DFT results

Crystal & Symmetry & Functional & Result \\
\hline
triclinic CuAlBrCl3 & #1 & r2SCAN+rVV10 & Cu 3d PDOS per atom integrated over occupied states 9.9; occupied Cu 3d band center relative to the valence band maximum -0.39 eV; Al 3p PDOS per atom integrated over occupied states 1.5; Br 4p PDOS per atom integrated over occupied states 5.4; occupied Br 4p band center relative to the valence band maximum -3.35 eV; Cl 3p PDOS per atom integrated over occupied states 5.5 \\
cubic Sr2LaPtO6 & #225 & DFT (r2SCAN) & La 5d PDOS per atom integrated over occupied states 1.5; centre of gravity of the occupied La 5d states with respect to the Fermi energy -3.09 eV; La 4f PDOS per atom integrated over occupied states 0.3; centre of gravity of the occupied La 4f states with respect to the Fermi energy -2.06 eV; Pt 5d PDOS per atom integrated over occupied states 7.2; centre of gravity of the occupied Pt 5d states with respect to the Fermi energy -4.39 eV \\
tetragonal CaLa5Zn4 & #123 & DFT (r2SCAN) & La 5d PDOS per atom integrated over occupied states 2.7; centre of gravity of the occupied La 5d states with respect to the Fermi energy -1.39 eV; La 4f PDOS per atom integrated over occupied states 0.1; centre of gravity of the occupied La 4f states with respect to the Fermi energy -0.88 eV; Zn 3d PDOS per atom integrated over occupied states 9.9; centre of gravity of the occupied Zn 3d states with respect to the Fermi energy -7.15 eV \\
monoclinic CuInSn & #12 & DFT (r2SCAN) & Cu 3d PDOS per atom integrated over occupied states 9.7; centre of gravity of the occupied Cu 3d states with respect to the Fermi energy -3.59 eV; In 5s PDOS per atom integrated over occupied states 1.3; centre of gravity of the occupied In 5s states with respect to the Fermi energy -5.02 eV; In 5p PDOS per atom integrated over occupied states 1.9; centre of gravity of the occupied In 5p states with respect to the Fermi energy -3.84 eV \\
triclinic TlFeCl5 & #2 & r2SCAN+U+rVV10 & Tl 6s PDOS per atom integrated over occupied states 1.5; occupied Tl 6s band center relative to the valence band maximum -3.69 eV; Tl 6p PDOS per atom integrated over occupied states 1.0; Fe 3d PDOS per atom integrated over occupied states 5.8; occupied Fe 3d band center relative to the valence band maximum -5.36 eV; Cl 3p PDOS per atom integrated over occupied states 5.5 \\
La3PtSi2 & Pnma & DFT (r2SCAN) & Si 3p PDOS per atom integrated over occupied states 3.0; centre of gravity of the occupied Si 3p states with respect to the Fermi energy -1.90 eV \\
orthorhombic CsPdH2 & #63 & DFT (r2SCAN) & Cs 5p PDOS per atom integrated over occupied states 6.0; centre of gravity of the occupied Cs 5p states with respect to the Fermi energy -10.57 eV; Pd 4d PDOS per atom integrated over occupied states 9.4; centre of gravity of the occupied Pd 4d states with respect to the Fermi energy -3.21 eV; H 1s PDOS per atom integrated over occupied states 1.3; centre of gravity of the occupied H 1s states with respect to the Fermi energy -5.48 eV \\
orthorhombic HfZr2NiIr2Ga3 & #38 & DFT (r2SCAN) & Ir 5d PDOS per atom integrated over occupied states 7.9; centre of gravity of the occupied Ir 5d states with respect to the Fermi energy -3.24 eV; Ga 4s PDOS per atom integrated over occupied states 1.1; centre of gravity of the occupied Ga 4s states with respect to the Fermi energy -6.92 eV; Ga 4p PDOS per atom integrated over occupied states 2.4; centre of gravity of the occupied Ga 4p states with respect to the Fermi energy -3.08 eV \\